DFT results

1. amorphous indium gallium oxide with an atomic In:Ga ratio of 3:1, nearest metal to an H on metal at interstitial H (charge -1): LAK on r2SCAN geometries (remark: such values missed their lab check, which had only other elements; a learned potential made the glass; some sites may ionize in a larger cell; some sites aren't minima in HSE06; some sites include a lasting rearrangement of the glass; most sites probably have a lower form) 26-site mean of the magnitude of C_Q = eQV_zz/h for In-115 where the atom in question is In 240 MHz, smallest absolute ¹¹⁵In quadrupole coupling constant C_Q among 26 sites where the atom is In 87 MHz, largest ¹¹⁵In NMR quadrupolar coupling magnitude C_Q among 26 sites where the atom in question is indium 526 MHz, 1σ dispersion in the magnitude of C_Q (e²qQ/h) for ¹¹⁵In over 26 indium sites 92 MHz, size of the quadrupole coupling C_Q of ¹¹⁵In, mean over the 10 sites where it's bonded to 4 O and 1 H 298 MHz, size of the quadrupole coupling C_Q of ¹¹⁵In, mean over the 14 sites where it's bonded to 5 O and 1 H 202 MHz
2. a-InGaZnO (In:Ga:Zn = 2:1:1), metal with a share of the trapped electrons at an O vacancy holding one H (charge -1; with two electrons trapped on metals): r²SCAN (remark: such values missed their lab check, which had only other elements; a learned potential made the glass; most sites may ionize in a larger cell; some sites aren't minima in HSE06; some sites include a lasting rearrangement of the glass; most sites are probably less stable than at charge +1) 33-site mean of the magnitude of C_Q = eQV_zz/h for In-115 where the atom in question is In 262 MHz, smallest absolute ¹¹⁵In quadrupole coupling constant C_Q among 33 sites where the atom is In 152 MHz, largest ¹¹⁵In NMR quadrupolar coupling magnitude C_Q among 33 sites where the atom in question is indium 376 MHz, 1σ dispersion in the magnitude of C_Q (e²qQ/h) for ¹¹⁵In over 33 indium sites 63 MHz, average absolute ¹¹⁵In quadrupole coupling constant C_Q for the 8 sites where In is bonded to 3 O 251 MHz, average absolute ¹¹⁵In quadrupole coupling constant C_Q for the 14 sites where In is bonded to 4 O 277 MHz
3. amorphous indium zinc oxide with an atomic In:Zn ratio of 1:1, metal with a share of the trapped electrons at interstitial H (charge -1; with two electrons trapped on metals): HSE06 on r2SCAN geometries (remark: such values missed their lab check, which had only other elements; a learned potential made the glass; most sites may ionize in a larger cell; some sites aren't minima in HSE06; most sites include a lasting rearrangement of the glass; most sites are probably less stable than at charge +1) average absolute ¹¹⁵In quadrupole coupling constant C_Q for the 7 sites where In is bonded to 5 O 252 MHz
4. a-InGaZnO (In:Ga:Zn = 5:1:3), nearest metal to an H on metal at an O vacancy holding two H (charge 0): r²SCAN (remark: such values missed their lab check, which had only other elements; a learned potential made the glass; some sites include a lasting rearrangement of the glass) 8-site mean of the magnitude of C_Q = eQV_zz/h for In-115 where the atom in question is In 259 MHz, smallest absolute ¹¹⁵In quadrupole coupling constant C_Q among 8 sites where the atom is In 159 MHz, largest ¹¹⁵In NMR quadrupolar coupling magnitude C_Q among 8 sites where the atom in question is indium 441 MHz, 1σ dispersion in the magnitude of C_Q (e²qQ/h) for ¹¹⁵In over 8 indium sites 100 MHz, size of the quadrupole coupling C_Q of ¹¹⁵In, mean over the 4 sites where it's bonded to 4 O and 1 H 204 MHz, size of the quadrupole coupling C_Q of ¹¹⁵In, mean over the 3 sites where it's bonded to 5 O and 1 H 273 MHz
5. amorphous In-Ga-Zn oxide (In:Ga:Zn = 2:1:2), metal atom (of those within 4 Å) whose 1s level changes most at an O vacancy (charge +2): r²SCAN (remark: such values missed their lab check, which had only other elements; a learned potential made the glass; some sites include a lasting rearrangement of the glass) average absolute ¹¹⁵In quadrupole coupling constant C_Q for the 3 sites where In is bonded to 6 O 229 MHz
6. a-InGaZnO (In:Ga:Zn = 4:1:1), metal atom (of those within 4 Å) whose 1s level changes most at an O vacancy (charge +2): r²SCAN (remark: such values missed their lab check, which had only other elements; a learned potential made the glass; most sites include a lasting rearrangement of the glass) 22-site mean of the magnitude of C_Q = eQV_zz/h for In-115 where the atom in question is In 241 MHz, smallest absolute ¹¹⁵In quadrupole coupling constant C_Q among 22 sites where the atom is In 93 MHz, largest ¹¹⁵In NMR quadrupolar coupling magnitude C_Q among 22 sites where the atom in question is indium 386 MHz, 1σ dispersion in the magnitude of C_Q (e²qQ/h) for ¹¹⁵In over 22 indium sites 78 MHz